PBEsol run on ordered In0.5Ga1.5O3 (Cm) finished: ⟨d⟩ from the In site to its 6 NNs = 2.153 Å